Compound & Theory & Lowest Γ-point phonon frequency excluding acoustic modes (imaginary reported as negative) [cm-1] \\
\hline
epsilon-indium sulfide & DFT (LDA) & 63.85 \\